Simulation summary

Formula, Symmetry, System, Theory, Calculated energy gap [eV]
ordered Mg0.8Zn0.2O, No. 87, +1% isotropic strain within the (100) plane, DD-PBE0, 6.15
BiIn4Sb3S4, No. 1, -, HSE06+D3(BJ), 1.21